Calculated properties

| formula | space group | method | result |
|---|---|---|---|
| Cd2Hg2SSe2Te | Amm2, no. 38 | vdW-DF-C09 | theoretical energy gap 0.0 eV |
| CsBH2F2 | P1 | HSE | average volume per atom 18 Å^3/atom |
| NbMoTe4 | Amm2 | HSE | near-Fermi-level density of states (DOS, window half-width ≈ 0.2 eV) 0.377 states/eV per atom |
| Li2MgHgF6 | P4/mmm, no. 123 | rev-vdW-DF2 | theoretical minimum direct energy gap 3.737 eV |